DFT results

Task: estimate the HSE06 on r²SCAN+rVV10 geometries result for a free-standing (111) film of 4 cation layers cut from cubic (Fm-3m) HfO2 (bare, held to its symmetry) (remark: not checked against measurements; keeps its phase only while its symmetry is held).
Answer: surface formation energy (mean of both faces) 1.0 J m-2, relative energy ΔE referenced to monoclinic P21/c bulk 573.3 meV per cation and magnitude of the vacuum potential step across the slab 0.00 eV

Q: What does PBEsol on r²SCAN+rVV10 geometries give for a freestanding (010)-oriented monoclinic ZrO2 (P21/c) thin film with a thickness of 6 cation layers (with 1 HF taken up on each face per 27 Å² cell) (remark: not checked against measurements)?
A: The surface formation energy (mean of both faces, relative to the crystal and free HF at 0 K) is 0.3 J m-2, the ΔE vs. bulk m-phase (P21/c) and free HF at 0 K is 79.6 meV per cation and the binding energy per adsorbed HF relative to the pristine film (negative for favorable binding) is -1.749 eV.

Q: What does LDA on r²SCAN+rVV10 geometries give for a freestanding (110)-oriented monoclinic Hf0.5Zr0.5O2 (P21/c) thin film with a thickness of 8 cation layers (Hf and Zr in alternate planes, at +3% biaxial strain, bare) (remark: not checked against measurements)?
A: The surface formation energy (mean of both faces, relative to the equally strained crystal) is 1.5 J m-2, the energy relative to the unstrained bulk monoclinic (P21/c) phase is 591.3 meV per cation, the E_bulk(parent crystal, same strain) − E_bulk(monoclinic P21/c, unstrained) is 103.0 meV per cation and the magnitude of the vacuum potential step across the slab is 0.01 eV.